Simulation summary

formula; system; theory; remark; activation energy for migration of the Cu–vacancy pair on Rh sites along [-101] [eV]; activation energy for migration of the Cu–vacancy pair on Rh sites along [1-21] [eV]; diffusion barrier of the Cu interstitial or interstitialcy along [-101] [eV]; diffusion barrier of the Cu interstitial or interstitialcy along [1-21] [eV]
Cu diffusion along the coincidence-site-lattice interface between Rh(111) and β-Si3N4(0001); matched at 25:3 surface cells, rotated by 30°, Si3N4 strained by 2% and 2%; r²SCAN; "this method missed its lab check; an idealized interface"; 1.92; 1.92; 2.23; 2.23